Simulation summary

formula & space group & functional & enthalpy of formation [eV atom⁻¹] \\
\hline
rhombohedral Li$_{2}$CdZnF$_{6}$ & R3, no. 146 & DFT (r2SCAN) & -2.76 \\
monoclinic Ag$_{2}$NpO$_{4}$ & C2/m, no. 12 & DFT (r2SCAN) & -1.80 \\